C8H12MnN10O2 (Cc) / r2SCAN+rVV10 / minimum N–H interatomic distance 1.04 Å / minimum C–H interatomic distance 1.09 Å / minimum C–O interatomic distance 1.24 Å / nearest-neighbour N–N distance 1.29 Å / minimum C–N interatomic distance 1.33 Å / minimum Mn–N interatomic distance 2.18 Å
Ba2PdSn3 (Fmmm) / r²SCAN / minimum Pd–Sn interatomic distance 2.64 Å / minimum Ba–Sn interatomic distance 3.69 Å
YMg4Ru (Cmmm) / r²SCAN / minimum Mg–Ru interatomic distance 2.71 Å / minimum Y–Ru interatomic distance 2.92 Å / nearest-neighbour Mg–Mg distance 3.02 Å
Ag1 As2 Au1 Ba2 (P-6m2) / r2SCAN+rVV10 / minimum Ag–As interatomic distance 2.64 Å / minimum Au–As interatomic distance 2.64 Å / minimum Ba–Au interatomic distance 3.46 Å
Al3 Co1 Cu2 Hf2 Zr1 (Amm2) / r²SCAN / minimum Cu–Al interatomic distance 2.48 Å / minimum Co–Al interatomic distance 2.52 Å / minimum Hf–Co interatomic distance 2.60 Å / minimum Zr–Co interatomic distance 2.64 Å
Ag1 La5 Zn4 (P4/mmm) / r²SCAN / minimum La–Zn interatomic distance 3.24 Å / minimum La–Ag interatomic distance 3.31 Å
Au2 Pd1 Pt1 (P4/mmm) / r²SCAN / nearest-neighbour Au–Au distance 2.84 Å / minimum Pd–Pt interatomic distance 2.84 Å
Cr1 F6 H2 K1 (C2/c) / r2SCAN+U / minimum H–F interatomic distance 0.97 Å / minimum Cr–F interatomic distance 1.87 Å / minimum K–F interatomic distance 2.64 Å